## clean NiSi(010) slab (Miller indices referred to the Pnma cell with b shortest), C atom (in C2H6ClSi; bonded to 3 H and Si; one of 2 alike) of reacted SiMe2Cl2 (split into C2H6ClSi (on Ni and Si) and Cl (on Si)), θ = 0.89 nm⁻²
RPBE ΔSCF on r²SCAN+rVV10 geometries results
remark: not checked against measurements; the thin slab distorts; the surface is metastable, as it has a lower form; other products may be lower
core-level C 1s binding-energy shift (relative to C bonded to 3 H and Si in gaseous SiMe2Cl2, after adding the adsorbate-free surface's work function): -1.77 eV

## neutral aqueous hydrolysis of Si(SiH₃)₃-H (a molecular model of silicon) at the Si–H bond, neat H₂O, associative path, 3 added explicit H₂O
DLPNO-CCSD(T)/CBS//B3LYP-D4 plus ωB97M-V/SMD solvation results
remark: this method missed its lab check
Gibbs free energy barrier at 25 °C (largest rise from the reactants or any preceding minimum): 160.9 kJ mol⁻¹
log10 of the pseudo-first-order Eyring rate constant per bond in s⁻¹ at 25 °C in pure water: -15.4

## amorphous In-Ga-Zn oxide (In:Ga:Zn = 2:3:1), Ga atom (bonded to 4 O; 3.76 Å from the defect) at interstitial H (charge -1; as a hydroxyl; nearest metals Ga at 2.5 Å, In at 2.5 Å, Ga at 2.6 Å, Ga at 3.0 Å and Ga at 3.0 Å)
r2SCAN results
remark: not checked against measurements; a learned potential made the glass; it may ionize in a larger cell; metals trap two of the electrons, and in HSE06 such forms are almost never as stable as charge +1; without the cell's charged background, about 0.2 eV higher per unit of positive charge; with the core hole its sign may differ
initial-state Ga 1s binding energy relative to the average for gallium in the defect-free film: -0.12 eV
initial-state Ga 1s core-level binding energy shift relative to the same atom in the defect-free structure: 0.02 eV

## wurtzite-structure GaN containing 25 at.% strontium and 25 at.% zirconium relative to total cations, fully relaxed Ga₂₄Sr₁₂Zr₁₂N₄₈ supercell, one special quasi-random structure
HSE06 results
remark: not checked against measurements
piezoelectrically stiffened longitudinal sound velocity along the c axis: 5.67 km/s